First-principles data

CsCuC4O4 [Cm] by HSE06, on the structure from r2SCAN, of the electrons alone, at long wavelengths -> birefringence at the HSE06 level 0.330, index of refraction calculated with HSE06 1.647
Al2Na3As3 [Pmmn] by r2SCAN -> ΔHf -0.63 eV per atom
Li5SbO5 [C2/m] by r2SCAN+rVV10 -> ΔHf -2.07 eV per atom
1T'''-MoS2 by derived from perturbation theory for the dielectric response (r2SCAN) -> maximum principal refractive index n_max 4.46, average Born effective charge of Mo 2.22 e